Simulation summary

Li<sub>5</sub>In<sub>4</sub> [P-3m1]; DFT (PBEsol); ΔH<sub>f</sub>: -0.33 eV per atom